Calculated properties

Calculations on the hexagonal zirconium palladium selenide Zr6PdSe2(10-10) surface (P-62m) (19.3 Å thick film) with DFT (r2SCAN) yield an average nearest-neighbor distance of 2.770 Å, a film thickness (nucleus to nucleus) of 17.84 Å and a min. internuclear distance of 2.621 Å.
With HSE06+D3, we obtain for a sheet of MoSSe (Pnnm) (2 layers) an average nearest-neighbor distance of 2.421 Å, a thickness d from the bottommost to the topmost atom of 9.877 Å and an average interlayer spacing of 6.474 Å.
With DFT (r2SCAN), we obtain for the cubic Ta(311) surface (Im-3m) (6.4 Å thick film) an average nearest-neighbor distance of 2.697 Å, a film thickness (nucleus to nucleus) of 5.378 Å and a min. internuclear distance of 2.581 Å.
Calculations on the (100) surface of Ti2Ni2Al (P4/mbm) (10.1 Å film) with DFT (r2SCAN) yield an average nearest-neighbor distance of 2.459 Å, a film thickness (nucleus to nucleus) of 8.692 Å and a min. internuclear distance of 2.375 Å.
Calculations on a (10-10) slab of rhombohedral CaAg2Ga intermetallic (R-3m) (7.8 Å thick film) with DFT (r2SCAN) yield an average nearest-neighbor distance of 2.805 Å, a film thickness (nucleus to nucleus) of 6.345 Å and a min. internuclear distance of 2.625 Å.
With DFT (r2SCAN), we obtain for the tetragonal barium iridium oxide Ba2IrO4(100) surface (I4/mmm) (8.0 Å thick film) an average nearest-neighbor distance of 2.176 Å, a film thickness (nucleus to nucleus) of 6.913 Å and a min. internuclear distance of 1.848 Å.
Calculations on a (100) slab of tetragonal LaRhPdIn2 intermetallic (P4/nmm) (9.1 Å thick film) with DFT (r2SCAN) yield an average nearest-neighbor distance of 2.606 Å, a film thickness (nucleus to nucleus) of 8.225 Å and a min. internuclear distance of 2.458 Å.
With DFT (r2SCAN), we obtain for a (100) slab of tetragonal YPd2Zn4 intermetallic (P42/mnm) (3.7 Å thick film) an average nearest-neighbor distance of 2.526 Å, a film thickness (nucleus to nucleus) of 3.257 Å and a min. internuclear distance of 2.450 Å.
With r2SCAN+rVV10, we obtain for a sheet of NiPSe3 (C2/m) (1 layer) (remark: not the ground state) an average nearest-neighbor distance of 2.272 Å, a thickness d from the bottommost to the topmost atom of 3.195 Å and an a-axis length of 6.141 Å.
Calculations on a (001) film of Au2Ag8Zn (about 12 Å thick (on the ordered crystal's own axes), with Cu for the outermost Ag) with DFT (PBEsol) yield an average nearest-neighbor distance of 2.683 Å, a thickness d from the bottommost to the topmost atom of 10.70 Å and a nearest-neighbor distance between a substituted site and the rest of the film of 2.426 Å.
Calculations on the monoclinic strontium oxide SrO2(010) surface (C2/c) (3.8 Å thick film) with hybrid DFT (HSE06) yield an average nearest-neighbor distance of 1.770 Å, a film thickness (nucleus to nucleus) of 1.858 Å and a min. internuclear distance of 1.460 Å.
Calculations on the (100) surface of MnFe2Ni3 (P4/nmm) (5.2 Å film) with DFT (PBEsol) yield an average nearest-neighbor distance of 2.447 Å, a film thickness (nucleus to nucleus) of 3.962 Å and a min. internuclear distance of 2.428 Å.